compound  space group  system  method  remark  transverse orbital magnetoresistance Δρ/ρ (averaged over three axes, with field times mean free path at 100 T nm) [%]  transverse orbital magnetoresistance Δρ/ρ (averaged over three axes, with field times mean free path at 1000 T nm) [%]  longitudinal orbital magnetoresistance Δρ/ρ (averaged over three axes, with field times mean free path at 100 T nm) [%]  longitudinal orbital magnetoresistance Δρ/ρ (averaged over three axes, with field times mean free path at 1000 T nm) [%]
LuPt  Pnma  r2SCAN structure, axes b < c < a  r2SCAN+SOC + Boltzmann transport with a constant mean free path  not checked against measurements  2.0  57  0.83  16
K2Au3 intermetallic  No. 71  r2SCAN structure, axes a < b < c  r2SCAN + Boltzmann transport with a constant mean free path  not checked against measurements  1.1  27  0.40  8.6
fluorite-type PtSn2  Fm-3m  r2SCAN structure  HSE06 + Boltzmann transport with a constant mean free path  not checked against measurements  0.97  33  0.49  8.3
tantalum rhodium germanide TaRhGe  No. 62  r2SCAN structure, axes b < a < c  r2SCAN + Boltzmann transport with a constant mean free path  not checked against measurements  3.3  140  1.2  22
Ca3Hg2 intermetallic  No. 127  r2SCAN structure  r2SCAN+SOC + Boltzmann transport with a constant mean free path  not checked against measurements  4.8  99  0.60  9.1
CrB-type YGe  -  r2SCAN structure, axes c < a < b  r2SCAN+SOC + Boltzmann transport with a constant mean free path  not checked against measurements  0.84  30  0.42  16
SrHg2 intermetallic  No. 191  r2SCAN structure  r2SCAN + Boltzmann transport with a constant mean free path  not checked against measurements; the lattice has imaginary phonons at 295 K in one or more functionals  1.7  36  0.55  10
1T-CoTe2  -  r2SCAN structure  HSE06 + Boltzmann transport with a constant mean free path  not checked against measurements; without dispersion, so weakly bound layers or chains may lie too far apart  0.49  15  0.28  10
KAu4Sn2  I-4c2  r2SCAN structure  LAK + Boltzmann transport with a constant mean free path  not checked against measurements  4.7  84  1.7  24
A15 Mo3Ge  Pm-3n  r2SCAN structure  LAK + Boltzmann transport with a constant mean free path  not checked against measurements  2.1  37  0.31  3.1
LuAg2  I4/mmm  r2SCAN structure  r2SCAN+SOC + Boltzmann transport with a constant mean free path  not checked against measurements  0.78  20  0.28  11
platinum bismuth selenide Pt3Bi2Se2  No. 199  r2SCAN structure  r2SCAN + Boltzmann transport with a constant mean free path  not checked against measurements  1.2  56  0.63  19
Hf2Hg  I4/mmm  r2SCAN structure  HSE06 + Boltzmann transport with a constant mean free path  not checked against measurements; the lattice has imaginary phonons at 295 K in one or more functionals  0.85  32  0.21  7.5
Sc5Pt9Si7  P-6  r2SCAN structure  r2SCAN+SOC + Boltzmann transport with a constant mean free path  not checked against measurements  1.3  54  0.71  24
Ca2Pt2Cd intermetallic  No. 71  r2SCAN structure, axes a < b < c  r2SCAN+SOC + Boltzmann transport with a constant mean free path  not checked against measurements  0.68  25  0.17  6.0
MoZn7 intermetallic  No. 225  r2SCAN structure  LAK + Boltzmann transport with a constant mean free path  not checked against measurements  1.2  38  0.35  7.4